Compound	Space group	Functional	Bulk modulus in HSE06 [GPa]	Shear modulus in HSE06 [GPa]	Young's modulus in HSE06 [GPa]
LuTiTaO6	P2_1/c, no. 14	hybrid DFT (HSE06)	161	77	199